CCSD(T)//ωB97X-D3(BJ) gives the gas-phase ion-pair dissociation e⁻ + MoCl2(NH2) → MoCl(NH2)⁺ + Cl⁻ + e⁻ (remark: not checked against measurements) a reaction threshold energy from thermochemistry at 0 K of 8.34 eV.
transition-state theory on rev-vdW-DF2//r2SCAN+rVV10 gives the reaction [C4H9O3P]H* + Hf(NMe2)4 → [C4H9O3P]Hf(NMe2)3* + HNMe2 (Hf(NMe2)4 = tetrakis(dimethylamido)hafnium) at a full inhibitor layer of butylphosphonic acid (bound by BuPO3H2 → PC4H10O3* + ½ H2; 5.4 per nm²), less one molecule per cell, on clean Cu(111) surface (1.48 nm² supercell, gas pressure 10 Pa) (remark: not checked against measurements; the reference layer relaxed to a lower form; with estimated vibrations) an Arrhenius activation energy of the reaction from the adsorbed state at 250 °C of 1.62 eV, a log10(k/s⁻¹) from the adsorbed state at 250 °C of -5.7, a decadic logarithm of the reverse reaction rate constant, k in s⁻¹, at 250 °C of 12.9 and a log10 of the reactive sticking coefficient at 250 °C of -21.4.
HSE06 (partly with r2SCAN force constants) + T-matrix and Boltzmann transport gives Ga on C's site in 4H-SiC [P63mc] (4H polytype, hexagonal (h) C site, charge +2, 3 unpaired electrons, no free-carrier scattering, 1e20 defects/cm³, averaged over directions) (remark: the same calculation in r2SCAN missed its lab check on dopants that give free carriers; leaves out scattering by the defect's spin or reorientation; from a small supercell, whose images affect the defect strongly) a lattice thermal conductivity at 300 K with defect scattering from the mass difference only of 218 W/mK.
r2SCAN on r2SCAN+rVV10 geometries gives a surface Ti atom (bonded to 7 Si, and to C of the adsorbate; 0.1 Å above the adsorbate-free surface's top heavy atom) beside intact adsorbed AlMe3 on clean C54 TiSi2(001) surface (adsorbed at an areal density of 0.64/nm²) (remark: the thin slab distorts; the surface is metastable, as it has a lower form; a bond of the surface opens) a ground-state QTAIM charge of Ti of 1.29 e and a Bader charge on core-ionised Ti, counting the hole's positive charge of 0.90 e.